Ag1 In1 O6 V2 (P4/mmm) was studied in DFT-PBE (remark: doubtful), where its largest local magnetic moment (spin contribution) equals 0.303 μ_B.
Co3 Mg1 Ni3 Sn6 (Cmm2) (+1.6% biaxial (001) strain at constant perpendicular cell length) was studied in DFT-PBEsol, where its net spin moment equals 0.1 Bohr magnetons per atom.